{"formula": "glassy Ti0.71Zr0.29O2", "xc": "DFT (r2SCAN)", "remark": "a learned potential made the glass", "εs": 27.1}
{"formula": "amorphous Si70B30 oxide", "xc": "DFT (r2SCAN)", "remark": "a learned potential made the glass", "εs": 3.66}
{"formula": "amorphous Si66Al34 oxynitride with 7% N", "xc": "DFT (r2SCAN)", "remark": "a learned potential made the glass", "εs": 5.10}
{"formula": "amorphous Hf66Nb20Si14 oxide", "xc": "DFT (r2SCAN)", "remark": "a learned potential made the glass", "εs": 15.7}
{"formula": "glassy Sn0.54Mg0.26Ga0.2O1.64", "xc": "DFT (r2SCAN)", "remark": "a learned potential made the glass", "εs": 13.5}
{"formula": "glassy B0.53Al0.4Ge0.07O1.53", "xc": "DFT (r2SCAN)", "remark": "a learned potential made the glass", "εs": 5.29}
{"formula": "glassy Ge0.23Sb0.18Te0.48Se0.11", "xc": "DFT (r2SCAN)", "remark": "a learned potential made the glass", "εs": 31.0}
{"formula": "glassy Al0.46Ta0.29Hf0.25O1.92", "xc": "DFT (r2SCAN)", "remark": "a learned potential made the glass", "εs": 13.6}
{"formula": "amorphous Si72Y28 oxynitride with 23% N", "xc": "DFT (r2SCAN)", "remark": "a learned potential made the glass", "εs": 9.38}
{"formula": "amorphous Al56Hf29La15 oxynitride with 13% N", "xc": "DFT (r2SCAN)", "remark": "a learned potential made the glass", "εs": 15.3}
{"formula": "amorphous Y60Hf40 oxide", "xc": "DFT (r2SCAN)", "remark": "a learned potential made the glass", "εs": 19.9}
{"formula": "amorphous Al65Ti19La16 oxide", "xc": "DFT (r2SCAN)", "remark": "a learned potential made the glass", "εs": 12.7}
{"formula": "glassy zirconium oxynitride (N/(N+O) = 0.45)", "xc": "DFT (r2SCAN)", "remark": "a learned potential made the glass", "εs": 30.4}
{"formula": "glassy silicon aluminum oxynitride (Al/(Si+Al) = 0.33, N/(N+O) = 0.42)", "xc": "DFT (r2SCAN)", "remark": "a learned potential made the glass", "εs": 7.33}
{"formula": "glassy Si0.47N0.43O0.1 (mass density 2.877 g cm⁻³)", "xc": "DFT (r2SCAN)", "remark": "a learned potential made the glass", "εs": 9.13}
{"formula": "glassy Ge0.14Sb0.19Te0.36S0.31", "xc": "DFT (r2SCAN)", "remark": "a learned potential made the glass", "εs": 19.2}